Computed values

Ba4CuAuSi6 (Fmm2) by DFT-r2SCAN => B_0 60 GPa